DFT results

Compound & Space group & System & Method & Remark & Result & measured \\
\hline
2H-CuYO2 & - & substitutional Au impurity at the Cu site, sublattice concentration 1/8 & PBEsol & - & substitution energy 0.65 eV & - \\
HfZrCS & R3m & - & r2SCAN & - & formation energy per atom -1.56 eV per atom & - \\
tetragonal V2SiO5 & I41/amd, No. 141 & substitutional Zr impurity at the vanadium site, sublattice concentration 1/8 & r2SCAN & - & lattice constant a 5.414 Å; cell length c 12.51 Å; ⟨d⟩ from the doped site to its 6 NNs 2.093 Å; volume change per atom 2.684 % & - \\
Rh2Ni5Al7 & P2/m & neutral Al vacancy (site 1 of 4), 28-atom cell & LDA & - & density of states within about 0.4 eV of the Fermi energy 0.474 states/eV per atom & - \\
Ni4ZnAl3 & P4/mmm & (110) surface, 8.1 Å film & SevenNet-0 (machine-learned potential) & - & surface energy per unit area 1.21 J/m2 & - \\
triclinic francium tin telluride FrSnTe3(001) slab & P-1, No. 2 & 7.1 Å thick film & HSEsol & - & calculated band gap 0.68 eV & - \\
SrAuP & Immm & Sb substituting for P, 1 in 8 & GAM & doubtful & density of states within about 0.4 eV of the Fermi energy 0.134 states/eV per atom & - \\
rock-salt RbBr & - & substitutional O impurity at the Br site, sublattice concentration 1/16 & vdW-DF-cx & - & calculated maximum bandgap in the neighbourhood of the Fermi energy 3.490 eV & undoped RbBr (rocksalt, Fm-3m): band gap 7.4 eV \\
NbW3S2Se6 & Imm2 & neutral Se vacancy (site 1 of 3), 24-atom cell, from the pure elements & LDA & doubtful: it includes the strain energy of another functional's geometry & defect formation enthalpy ΔHf 2.93 eV & - \\
trigonal Bi3Te2S & P-3m1, No. 164 & substitutional Cd impurity at the Bi site (next to 3 Bi), sublattice concentration 1/18 & PET-OMat-S+D3(BJ) (machine-learned potential) & - & substitution energy 0.82 eV & - \\
orthorhombic Li2B2S5 & Cmcm, No. 63 & substitutional Si impurity at the B site, sublattice concentration 1/8 & r2SCAN & - & calculated energy gap between occupied and unoccupied states 1.140 eV & - \\
CoCu & P3m1 & - & HISS & doubtful: the run may have ended in a false, metastable or unconverged electronic or spin state & density of states within about 0.4 eV of the Fermi energy 0.212 states/eV per atom; spin polarization near EF -4.98 %; largest atomic spin magnetic moment 2.219 μB & - \\
tetragonal Mn2FeNi intermetallic & I-4m2, No. 119 & - & MEAM (force field) & - & G_Hill 49.88 GPa; Young's modulus (Voigt–Reuss–Hill average) 135.0 GPa; C11 195.8 GPa; C12 135.6 GPa; C13 129.8 GPa; C33 193.3 GPa & - \\
Mo3Si4 & I4/mmm & - & HSE06 & - & density of states within about 0.4 eV of the Fermi energy 0.214 states/eV per atom & - \\
monoclinic PtSTe & Cm, No. 8 & - & HSE06+D3(BJ) & - & formation energy per atom -0.43 eV per atom & - \\
HfTa2Cr8Al & P3m1 & Zr substituting for Ta (next to 12 Cr, 3 Hf and 1 Ta), 1 in 6 & r2SCAN & - & lattice constant a 4.886 Å; cell length c 7.973 Å; ⟨d⟩ from the doped site to its 16 NNs 2.930 Å; volume change per atom 0.756 % & - \\
PtAg3Zn4 intermetallic & - & (110) film, thickness ≈ 8 Å & PBEsol & - & electron work function 4.60 eV & - \\
hexagonal hafnium germanide HfGe2(0001) slab & P6222, No. 180 & 16.3 Å thick film & r2SCAN+SOC & doubtful & density of states within about 0.2 eV of the Fermi energy 0.437 states/eV per atom & - \\
monoclinic zirconium vanadium telluride ZrVTe4 & P2/m, No. 10 & sheet, thickness of 2 layers & r2SCAN+D3(BJ) & - & net spin moment 0.25 μB/atom & - \\
hexagonal Tl3SeI & P63/mmc, No. 194 & neutral Se vacancy, 30-atom supercell & HSE06 & doubtful: the k-points may have missed a band edge, or a crossing of bands & calculated energy gap between occupied and unoccupied states 0.754 eV & - \\
MAX-phase GaTi2N & - & substitutional Ag impurity at the Ga site, sublattice concentration 1/8 & HSE06 & - & density of states within about 0.4 eV of the Fermi energy 0.324 states/eV per atom & - \\
trigonal yttrium scandium copper oxide YScCu2O4(11-20) slab & P-3m1, No. 164 & 6.7 Å thick film & HSE06 & - & surface energy per unit area 0.90 J/m2 & - \\
trigonal cesium potassium zinc arsenide CsKZn2As2(11-20) slab & P-3m1, No. 164 & 8.4 Å thick film & HSE06 & - & average nearest-neighbor distance ⟨dNN⟩ 2.704 Å; film thickness t from the outermost nuclear positions 7.759 Å; separation of the closest pair of atoms 2.298 Å & - \\
TaW5Mo3 & P-1 & Nb substituting for Ta, 1 in 4 & r2SCAN & - & density of states within about 0.4 eV of the Fermi energy 0.417 states/eV per atom & - \\